Computed values

- Cd4LaZn [Pmma]: PET-OMAD-S (machine-learned potential) arithmetic mean of the Voigt and Reuss shear moduli 24.93 GPa, modulus of elasticity (Hill average) 65.76 GPa, Hill-averaged Poisson ratio 0.319, polycrystalline P-wave velocity 3.409 km s⁻¹, aggregate shear-wave velocity VS 1.758 km s⁻¹, Debye temperature derived from elastic moduli 207.8 K